## CsRuO4(O2)Cl (No. 2)
r2SCAN results
computed direct gap E_g^dir: 0.99 eV

## Tl3In2O5(OH)5 (No. 6), (100) face
r2SCAN+rVV10 results
surface formation energy: 0.90 J/m2

## Ni3GeS5 (No. 166)
r2SCAN+rVV10 results
computed energy band gap: 0.45 eV

## CsBO2 (No. 140)
r2SCAN results
net magnetization: 0.00 Bohr magnetons per atom

## LiB2CN (No. 62)
r2SCAN results
net magnetization: 0.00 Bohr magnetons per atom

## Sr2LaAlO5 (No. 69)
r2SCAN results
V/N: 14.3 Å³/atom

## Ni2Au (No. 227)
r2SCAN results
remark: the magnetic order is undecided
highest magnetic moment on any atom: 0.57 μB
saturation magnetization: 0.32 T
abs(P(E_F)): 58 %
energy of the lowest non-ferromagnetic order relative to the ferromagnetic state: 4 meV per magnetic atom

## PtSiSb2 (No. 14)
r2SCAN+rVV10 results
enthalpy of formation: -0.34 eV/atom

## Cu8Bi (No. 51)
r2SCAN results
ρ_calc: 9.79 g cm⁻³
signed distance to the hull of all other phases (positive above): 152 meV atom⁻¹
atomisation energy per atom: 3.56 eV/atom
D(E_F): 0.30 per eV per atom

## NiTeO4 (No. 18)
r2SCAN+U results
highest magnetic moment on any atom: 1.69 μB
saturation magnetization: 0.00 T
energy of the lowest non-ferromagnetic order relative to the ferromagnetic state: -7 meV per magnetic atom

## NaBi2InSe4 (No. 166)
r2SCAN+rVV10 results
rigidity modulus: 23 GPa
Young's modulus of elasticity: 59 GPa

## RuTcO4 (No. 4)
r2SCAN results
computed direct gap E_g^dir: 0.28 eV
computed E_g (with SOC): 0.06 eV